Calculated properties

compound; symmetry; case; method; remark; E_surf [J/m2]
NaSiSe2 (100) surface; P2/m, monoclinic; -; r2SCAN+rVV10; -; 0.3
scandium palladium antimonide ScPd2Sb; Fm-3m, cubic; (111) surface; DFT-r2SCAN; -; 1.1
OsSi2P4 (-111) surface; P1, triclinic; -; DFT-r2SCAN; may be polar; 1.4
luzonite-type In0.75Ga0.25As (210) surface; P-43m, cubic; -; r2SCAN+rVV10; -; 0.9
Ir2Re6HfScHo2 (01-12) surface; P3m1, trigonal; -; DFT-r2SCAN; -; 2.6
tantalum zinc nitride Ta3ZnN; Cmcm, orthorhombic; (130) surface; DFT-r2SCAN; -; 2.1
half-Heusler titanium nickel stannide (110) surface; -; no spin; DFT-r2SCAN; -; 2.0
platinum titanium nitride Pt2Ti5N4; P-3m1, trigonal; (0001) surface; DFT (LDA); -; 1.4